{"compound": "(001)-oriented SrRuO3/P4mm-BaTiO3/SrRuO3 heterostructure with RuO2-terminated electrodes under short-circuit boundary conditions", "system": "thickness 17 cation planes, terminated by BaO, in-plane biaxial strain -2%, SrRuO3 in the cubic perovskite structure strained to match the ferroelectric, abrupt junctions, single-domain state", "method": "PBEsol on r²SCAN+rVV10 geometries", "remark": "not checked against measurements; sensitive to spin; carriers spilled into the film in r2SCAN+rVV10, so barriers and fields reflect a pinned band edge, not the interface", "Ez in the film (+z along the out-of-plane polarization) [MV/cm]": -3.5}
{"compound": "wurtzite-phase AlN (0001) layer between two grounded Ti-terminated TiB2 (0001) contacts", "system": "film thickness 8 cation planes, AlB2-structured TiB2 strained in-plane to match the film, atomically sharp interfaces, single-domain state", "method": "PBEsol on r²SCAN+rVV10 geometries", "remark": "not checked against measurements", "Ez in the film (+z along the out-of-plane polarization) [MV/cm]": 10.7}
{"compound": "(001)-oriented SrRuO3/P4mm-PbTiO3/SrRuO3 heterostructure with SrO-terminated electrodes under short-circuit boundary conditions", "system": "17 cation planes thick, ending in TiO2, cubic perovskite SrRuO3 strained to fit the film, abrupt single-domain model, with Sn in place of all the outermost cations at its top interface, polarized away from the top interface", "method": "LDA on r²SCAN+rVV10 geometries", "remark": "not checked against measurements; sensitive to spin; carriers spilled into the film in r2SCAN+rVV10, so barriers and fields reflect a pinned band edge, not the interface", "Ez in the film (+z along the out-of-plane polarization) [MV/cm]": -3.6}
{"compound": "polar Pca2_1 ZrO2(001) slab between the (111) faces of two aluminum electrodes shorted together", "system": "8 cation layers, mismatch taken up by straining the fcc Al, abrupt interfaces, no domain walls, P = 0 taken at cubic fluorite", "method": "r²SCAN+rVV10", "remark": "not checked against measurements; the electrode is strained by up to 6.5%", "Ez in the film (+z along the out-of-plane polarization) [MV/cm]": 0.4}
{"compound": "zero-bias junction of w-AlN(0001) with Ti-terminated TiN(111) on both sides", "system": "single-domain film of 16 cation layers, sharp interfaces, rocksalt TiN electrodes strained to the film lattice", "method": "LDA on r²SCAN+rVV10 geometries", "remark": "not checked against measurements; sensitive to spin", "Ez in the film (+z along the out-of-plane polarization) [MV/cm]": 0.7}
{"compound": "short-circuited RhAl/PbTiO3/RhAl (001) heterostructure with Rh-terminated RhAl and with PbTiO3 in the tetragonal P4mm phase", "system": "thickness 17 cation planes, terminated by TiO2, RhAl in the CsCl structure strained to match the ferroelectric, abrupt junctions, single-domain state", "method": "r²SCAN+rVV10", "remark": "not checked against measurements; the electrode is strained by up to 7.8%; carriers spilled into the film in r2SCAN+rVV10, so barriers and fields reflect a pinned band edge, not the interface", "Ez in the film (+z along the out-of-plane polarization) [MV/cm]": -3.4}
{"compound": "a shorted capacitor of tetragonal (P4mm) BaTiO3 (001) between IrO2-ended SrIrO3(001) electrodes", "system": "17 cation planes thick, ending in BaO, cubic perovskite SrIrO3 strained to fit the film, abrupt single-domain model", "method": "LDA on r²SCAN+rVV10 geometries", "remark": "not checked against measurements; a band edge is near the Fermi level in r2SCAN+rVV10, so carriers may spill into the film", "Ez in the film (+z along the out-of-plane polarization) [MV/cm]": -2.2}
{"compound": "Pca21 HfO2(001) capacitor with SrO-terminated SrVO3(001) electrodes under short-circuit boundary conditions", "system": "8 cation planes thick, cubic perovskite SrVO3 strained to fit the film, abrupt single-domain model, polarization counted from cubic fluorite", "method": "RPBE on r²SCAN+rVV10 geometries", "remark": "not checked against measurements; the electrode is strained by up to 7.2%; sensitive to spin", "Ez in the film (+z along the out-of-plane polarization) [MV/cm]": 3.1}